First-principles data

[PET-OMat-S+D3(BJ) (machine-learned potential)] SrAg2GeS4 [Pmn2_1], +3% (100) biaxial strain, out-of-plane dimension fixed (remark: doubtful: it relaxed to a cell whose proportions differ from the given one's by over 8%): elastic strain energy = 9.477 meV per atom, mean in-plane normal stress in the tension-positive convention = 2.027 GPa
[GGA-PBEsol] RuPdNi2B2 [Fmm2], -1.6% biaxial strain parallel to (010): elastic strain energy = 7.228 meV per atom, mean in-plane normal stress in the tension-positive convention = -7.487 GPa
[PET-MAD-S 1.6 (machine-learned potential)] In3Ga3P5As [P3m1], ε = +2% along [1-100], all other strain components zero: elastic strain energy = 3.502 meV per atom, stress along the uniaxial loading direction (positive for tension) = 2.369 GPa
[r²SCAN] W2Ru5Ni [Amm2], +2% (001) biaxial strain, out-of-plane dimension fixed (remark: doubtful): elastic strain energy = 24.76 meV per atom
[GFN1-xTB (tight binding)] SiGe4C3 [I-42m], +1.5% biaxial strain in the (100) plane: elastic strain energy = 4.170 meV per atom, mean in-plane normal stress in the tension-positive convention = 2.894 GPa
[DFT-LDA] CoNi3Se4 [P-43m], -1% biaxial strain parallel to (110): elastic strain energy = 0.952 meV per atom, mean in-plane normal stress in the tension-positive convention = -0.907 GPa
[rigid-ion Morse (force field)] NiAs-type BaO [P63/mmc], -2% biaxial strain in the (10-10) plane: elastic strain energy = 5.314 meV per atom, mean in-plane normal stress in the tension-positive convention = -2.074 GPa
[SevenNet-0 (machine-learned potential)] SrCu2O4 [I4_1/a], [110]–[001] shear strain: +2.4%: elastic strain energy = 0.847 meV per atom, tangential stress = 0.908 GPa
[PET-MAD-S 1.6 (machine-learned potential)] wurtzite AlAs, ε = +2% along [0001], all other strain components zero: elastic strain energy = 4.016 meV per atom, stress along the uniaxial loading direction (positive for tension) = 2.802 GPa
[r²SCAN] VFe2Al [Fm-3m], -0.5% biaxial strain in the (001) plane: elastic strain energy = 0.952 meV per atom, mean in-plane normal stress in the tension-positive convention = -2.629 GPa
[PET-MAD-S 1.6 (machine-learned potential)] Fr9Bi2Sb [Immm], -2.25% (010) biaxial strain, out-of-plane dimension fixed (remark: doubtful: it relaxed to a cell whose proportions differ from the given one's by over 8%): elastic strain energy = 5.867 meV per atom, mean in-plane normal stress in the tension-positive convention = -0.714 GPa
[r²SCAN] Al7P2As3Bi2 [R3m], +0.8% biaxial strain parallel to (0001): elastic strain energy = 1.353 meV per atom, mean in-plane normal stress in the tension-positive convention = 1.142 GPa
[r²SCAN] SnPtS4 [P-4m2], +3% uniaxial strain parallel to [001]: elastic strain energy = 3.583 meV per atom, stress along the uniaxial loading direction (positive for tension) = 1.800 GPa
[PET-OMat-S (machine-learned potential)] NbAg3 [P4/nmm], ε = -1.5% along [001], all other strain components zero: elastic strain energy = 1.673 meV per atom, stress along the uniaxial loading direction (positive for tension) = -2.005 GPa
[r²SCAN] Ba5SnS6 [C2/m], +3% biaxial strain parallel to (100): elastic strain energy = 11.60 meV per atom, mean in-plane normal stress in the tension-positive convention = 1.971 GPa
[rev-vdW-DF2] HfPt2S2Se4 [P3m1], -2.4% biaxial strain parallel to (0001): elastic strain energy = 12.47 meV per atom, mean in-plane normal stress in the tension-positive convention = -3.855 GPa